First-principles data

HISS run on FeCo₃(112̄0) surface [R3̄m], 7.4 Å thick film (remark: doubtful: it includes the strain energy of another functional's geometry) finished: E_surf = 1.94 J m-2
PBEsol run on Ti₆Ni₂N(100) surface [C2/m], 20.1 Å thick film finished: E_surf = 2.60 J m-2
CHGNet 0.3.0 (machine-learned potential) run on Heusler ErPd₂In(110) surface, 4.7 Å thick film finished: E_surf = 0.59 J m-2
MACE-MPA-0 (machine-learned potential) run on ZrCoGe(010) surface [Pnma], 9.7 Å thick film finished: E_surf = 2.07 J m-2
r2SCAN run on LaAuSn(110) surface [F4̄3m], 4.9 Å thick film finished: E_surf = 1.03 J m-2
HSE06 run on ScAl₂Si(100) surface [I4̄m2], 5.8 Å thick film (remark: doubtful: it includes the strain energy of another functional's geometry) finished: E_surf = 1.31 J m-2
optB88-vdW run on Pb₃CdS₄(100) surface [Imm2], 10.1 Å thick film finished: E_surf = 0.62 J m-2
HSE06 run on Sc₆GeSe₂S₃(010) surface [C2/m], 5.6 Å thick film (remark: doubtful: it includes the strain energy of another functional's geometry) finished: E_surf = 0.90 J m-2
PET-MAD-S 1.6 (machine-learned potential) run on MoRu₇(112̄0) surface [P6̄m2], 6.8 Å thick film finished: E_surf = 3.33 J m-2
HSEsol run on Ca3Ni2Ga3 [C2/m], (010) surface, 4.1 Å film (remark: doubtful: it includes the strain energy of another functional's geometry) finished: E_surf = 0.97 J m-2
r2SCAN run on Heusler ScCu2Ga [Fm-3m], (110) surface, 6.5 Å film finished: E_surf = 1.49 J m-2
HSEsol run on In4Sn5 [C2/m], (010) surface, 4.8 Å film (remark: doubtful: it includes the strain energy of another functional's geometry) finished: E_surf = 0.46 J m-2
r2SCAN run on Y₂ScAu(100) surface [Imm2], 7.1 Å thick film finished: E_surf = 1.22 J m-2
N12 run on AuCu₂(110) surface [I4/mmm], 8.6 Å thick film (remark: doubtful: it includes the strain energy of another functional's geometry) finished: E_surf = 1.15 J m-2
LDA run on CaVGe₃(101̄0) surface [P6₃/mmc], 5.3 Å thick film (remark: doubtful: it includes the strain energy of another functional's geometry) finished: E_surf = 1.20 J m-2
HSE06 run on La₂AgP₂O(110) surface [C2/m], 12.1 Å thick film finished: E_surf = 1.05 J m-2